Calculated properties

LAK + Boltzmann transport with a constant mean free path run on Zr7As4 (C2/m), r2SCAN structure, axes b < c < a (remark: the same calculation in r2SCAN missed its lab check; a component's sign depends on the scattering that is assumed; so anisotropic that a polycrystal's value can lie far from the mean) finished: ordinary weak-field Hall coefficient at 295 K (negative if electron-like) (averaged over directions) = 1.86 ×10⁻¹⁰ m³/C
RPBE//rev-vdW-DF2 run on H-elimination step cyclo[CCHCHCHCH]* → cyclo[CCCHCHCH]* + H* on an IrAl(110) slab with Al/Ir termination (remark: not checked against measurements) finished: reaction energy (each species adsorbed separately) = -0.32 eV